{"formula": "In1 Rb1 S2", "sg": "No. 15", "xc": "r2SCAN+rVV10", "wavenumber of the lowest optical phonon at the Γ point [cm^-1]": 5, "top of the phonon spectrum at Γ with the LO–TO correction applied [cm^-1]": 355}
{"formula": "Ta4O", "sg": "C2/m", "xc": "DFT-PBEsol", "bulk modulus K [GPa]": 244}